Compound & Symmetry & System & Theory & Shortest P-Ru distance [Å] & Displacement of P off the lattice site [Å] \\
\hline
elemental ruthenium & P6$_{3}$/mmc, No. 194 & pair of substitutional Al and P atoms on the Ru sublattice, 96-site supercell, pair separation 4.25 Å, lattice-site separation 4.27 Å, 3 common host neighbors & r²SCAN & 2.58 & 0.05 \\